Calculated properties

the gas-phase reaction NH2CH2CH2NH2 → 2 CH2NH2 | a collision-limit estimate on r²SCAN-D4//PBE0-D3(BJ) with Lindemann falloff (remark: not checked against measurements) | log10 of the upper-bound rate coefficient in s⁻¹ (300 °C, 100 Pa N2 buffer gas): -6.4
gas-phase reaction SiBr3I → SiBr3 + I | a collision-limit estimate on PBE0-D3(BJ) with Lindemann falloff (remark: not checked against measurements) | log10 of the upper-bound rate coefficient in s⁻¹ (300 °C, 100 Pa N2 buffer gas): -9.8
gas-phase reaction SiBr2 → SiBr + Br | a collision-limit estimate on r²SCAN-D4//PBE0-D3(BJ) with Lindemann falloff (remark: not checked against measurements) | log10 of the upper-bound rate coefficient in s⁻¹ (300 °C, 100 Pa N2 buffer gas): -22.8
the gas-phase reaction AlCp → Al + Cp | a collision-limit estimate on r²SCAN-D4//PBE0-D3(BJ) with Lindemann falloff (remark: not checked against measurements) | log10 of the upper-bound rate coefficient in s⁻¹ (300 °C, 100 Pa N2 buffer gas): -16.8